DFT results

a-SiO₂ (4.1 OH/nm²), reaction O-H* + HfCpCl3 → O-Hf(C5H5)Cl2* + HCl (HfCpCl3 = trichloro(cyclopentadienyl)hafnium) at a full inhibitor layer of bis(dimethylamino)dimethylsilane (bound by SiMe2(NMe2)2 + H* → SiC4H12N* + C2H7N; 2.1 per nm²), less one molecule per cell,, 1.45 nm² slab cell, gas phase at 10 Pa by transition-state theory on HSE06-D3(BJ)//r2SCAN+rVV10 (remark: not checked against measurements; one patch of a glass that a learned potential made; the reference layer relaxed to a lower form; the slab has a lower form; with estimated vibrations) → log10 of the net rate per site in s⁻¹, ignoring competing reactions (150 °C) 0.6, log10 of the net rate per site in s⁻¹, ignoring competing reactions (250 °C) 0.2, log10 of the net rate per site in s⁻¹, ignoring competing reactions (350 °C) 0.0
β-phase Si₃N₄(0001) covered by 6.0 OH and 6.0 NH per nm², reaction O-H* + HfCp2Me2 → O-Hf(C5H5)2Me* + CH4 (HfCp2Me2 = bis(cyclopentadienyl)dimethylhafnium), 1.50 nm² slab cell, gas phase at 10 Pa by transition-state theory on ωB97M-V//r2SCAN+rVV10 (remark: r2SCAN+rVV10 missed its lab check on sticking probabilities; the slab has a lower form) → log10 of the net rate per site in s⁻¹, ignoring competing reactions (150 °C) 0.0, log10 of the net rate per site in s⁻¹, ignoring competing reactions (250 °C) -0.4, log10 of the net rate per site in s⁻¹, ignoring competing reactions (350 °C) -0.6, log10 of the net rate per site in s⁻¹, ignoring competing reactions (450 °C) -0.7